DFT results

crystal	case	functional	remark	result
Al(acac)(CH3) adsorbed on Al/Cu-terminated θ-CuAl2(101)	acac: acetylacetonate	rev-vdW-DF2	-	Bader net charge Q_ads -1.00 e; work function change upon adsorption at one adsorbate per 1.41 nm² -0.47 eV; highest-frequency harmonic mode of the adsorbate 3061 cm⁻¹
CH3OH adsorbed on Ru(0001) precovered with 2.0 CH2CHCHCH2 per nm²	1.02 nm² cell	rev-vdW-DF2	-	Bader net charge Q_ads -0.05 e; ΔΦ (after minus before adsorption) -0.28 eV; highest-frequency harmonic mode of the adsorbate 3214 cm⁻¹
Al(C2H5)3 adsorbed on the N(CH3)2-precovered Al-terminated Al3Ta(110) surface (2.9 N(CH3)2/nm²)	1.4 nm² cell	rev-vdW-DF2	it may split as it lands	Bader net charge Q_ads -0.05 e; ΔΦ (after minus before adsorption) 0.13 eV; highest-frequency harmonic mode of the adsorbate 2984 cm⁻¹
OC(O)CHCO/Pt(111) adsorption system	-	rev-vdW-DF2	-	Bader net charge Q_ads -0.45 e; work function change upon adsorption at one adsorbate per 1.29 nm² 0.65 eV; highest-frequency harmonic mode of the adsorbate 2990 cm⁻¹